According to r2SCAN, Zn₂Cu₃Pd₃ [No. 47] has a CIELAB lightness L* of 83, a colour parameter a* of 0.00, a CIELAB b* (+ yellow, − blue) of 3 and a C* of 3. At the r2SCAN level, Sr2IrAu3Ge4 [P-4m2] shows a CIELAB lightness L* of 77, a colour parameter a* of 5, a CIELAB b* (+ yellow, − blue) of 10 and a C* of 11. At the r2SCAN level, Pd₂Mg₉Sr [No. 141] shows a CIELAB lightness L* of 89, a colour parameter a* of 0.00, a CIELAB b* (+ yellow, − blue) of 5 and a C* of 5. At the r2SCAN level, Au₄PdMg₃ [No. 123] shows a CIELAB lightness L* of 87, a colour parameter a* of 3, a CIELAB b* (+ yellow, − blue) of 3 and a C* of 4.